Simulation summary

mBEEF predicts that cubic AlCoMn2 in F-43m has a largest spin moment on one atom of 3.625 μB.
r2SCAN+rVV10 predicts that trigonal CrF6Mg in P312 has a largest spin moment on one atom of 1.730 μB.
r2SCAN predicts that monoclinic Mn2S8Zr3 in C2/m has a largest spin moment on one atom of 4.372 μB.
HISS gives a tetragonal Ba2F2Fe2OSe2(100) slab in I4/mmm (thickness t = 8.2 Å) a largest spin moment on one atom of 3.486 μB.
SCAN+rVV10 gives the (010) surface of Na2CrF4 in P21/c (4.7 Å film) a largest spin moment on one atom of 3.683 μB.
LAK predicts that cubic Cl6ReTl2 in Fm-3m (remark: not the ground state) has a largest spin moment on one atom of 2.606 μB.
r2SCAN gives cubic BiMg15Te16 in I-43m a largest spin moment on one atom of 0.368 μB.
HSE06 predicts that monoclinic H4I2O2V in C2/m has a largest spin moment on one atom of 2.218 μB.
LDA+U predicts that NiTa2F12 in P-1 has a largest spin moment on one atom of 1.781 μB.
HISS predicts that TlFeBr3 in Pnma has a largest spin moment on one atom of 3.682 μB.
HSE06+D3(BJ) gives a 2D sheet of monoclinic NpO5Se in P21/m (1-layer) a largest spin moment on one atom of 0.817 μB.
HSE06+D3(BJ) gives a 2D sheet of rhombohedral Se6VZr2 in R-3 (2L) a largest spin moment on one atom of 1.168 μB.